First-principles data

amorphous In18Ge10Se72
functional: r2SCAN
remark: a learned potential made the glass
static relative permittivity: 14.668

amorphous In56Ge23Si21 oxide
functional: r2SCAN
remark: a learned potential made the glass
static relative permittivity: 10.895

amorphous 53In2O3-47Ga2O3 (mol%)
functional: r2SCAN
remark: a learned potential made the glass
static relative permittivity: 13.757

amorphous 63.8ZnO-17.2Ga2O3-13.5SnO2-5.5Al2O3 (mol%)
functional: r2SCAN
remark: a learned potential made the glass
static relative permittivity: 12.033

amorphous Sb34Ge18Se25Te23
functional: r2SCAN
remark: a learned potential made the glass
static relative permittivity: 32.184

amorphous 76.5HfO2-23.5Al2O3 (mol%)
functional: r2SCAN
remark: a learned potential made the glass
static relative permittivity: 16.605

amorphous Zn66Al34 oxide
functional: r2SCAN
remark: a learned potential made the glass
static relative permittivity: 10.855

amorphous Si58H42 (ρ = 1.818 g/cm³)
functional: r2SCAN
remark: a learned potential made the glass
static relative permittivity: 9.430

amorphous 57HfO2-43BaO (mol%)
functional: r2SCAN
remark: a learned potential made the glass
static relative permittivity: 15.475

amorphous Si18Se82
functional: r2SCAN
remark: a learned potential made the glass
static relative permittivity: 6.913

amorphous 81SiO2-19B2O3 (mol%)
functional: r2SCAN
remark: a learned potential made the glass
static relative permittivity: 3.588

amorphous Ge72Si15Bi13 oxide
functional: r2SCAN
remark: a learned potential made the glass
static relative permittivity: 5.945

amorphous 68.6SnO2-18.3In2O3-13GeO2 (mol%)
functional: r2SCAN
remark: a learned potential made the glass
static relative permittivity: 14.040

amorphous Si49Ga21Te30
functional: r2SCAN
remark: a learned potential made the glass
static relative permittivity: 18.102

amorphous Al0.65Si0.35O1.505N0.113
functional: r2SCAN
remark: a learned potential made the glass
static relative permittivity: 7.100

amorphous 51ZrO2-39TiO2-10HfO2 (mol%)
functional: r2SCAN
remark: a learned potential made the glass
static relative permittivity: 24.229

amorphous Ge24Te76
functional: r2SCAN
remark: a learned potential made the glass
static relative permittivity: 26.520

amorphous 71SiO2-14.8B2O3-14.2Al2O3 (mol%)
functional: r2SCAN
remark: a learned potential made the glass
static relative permittivity: 4.254

amorphous Si63Mg27Al10 oxide
functional: r2SCAN
remark: a learned potential made the glass
static relative permittivity: 5.526

amorphous 72HfO2-28TiO2 (mol%)
functional: r2SCAN
remark: a learned potential made the glass
static relative permittivity: 21.181

amorphous 34.2Ta2O5-65.8ZrO2 (mol%)
functional: r2SCAN
remark: a learned potential made the glass
static relative permittivity: 20.087

amorphous 75ZnO-16SnO2-9GeO2 (mol%)
functional: r2SCAN
remark: a learned potential made the glass
static relative permittivity: 12.572

amorphous 90TiO2-10GeO2 (mol%)
functional: r2SCAN
remark: a learned potential made the glass
static relative permittivity: 28.800

amorphous Si62Zr21Ca12Zn5 oxide
functional: r2SCAN
remark: a learned potential made the glass
static relative permittivity: 8.517

amorphous Si71Ba29 oxynitride with 45% N
functional: r2SCAN
remark: a learned potential made the glass
static relative permittivity: 9.564

amorphous P10Se90
functional: r2SCAN
remark: a learned potential made the glass
static relative permittivity: 9.948

amorphous 45.2HfO2-19.9Al2O3-17.1La2O3-17.8ZrO2 (mol%)
functional: r2SCAN
remark: a learned potential made the glass
static relative permittivity: 16.995

amorphous Si34N28C20H18 (ρ = 2.262 g/cm³)
functional: r2SCAN
remark: a learned potential made the glass
static relative permittivity: 6.975

amorphous 60.7HfO2-27SiO2-12.4Ta2O5 (mol%)
functional: r2SCAN
remark: a learned potential made the glass
static relative permittivity: 13.143

amorphous 64Al2O3-36Y2O3 (mol%)
functional: r2SCAN
remark: a learned potential made the glass
static relative permittivity: 12.889

amorphous 56SnO2-44ZnO (mol%)
functional: r2SCAN
remark: a learned potential made the glass
static relative permittivity: 14.642

amorphous Ge20As30Se50
functional: r2SCAN
remark: a learned potential made the glass
static dielectric constant: 9.79
high-frequency dielectric constant: 7.62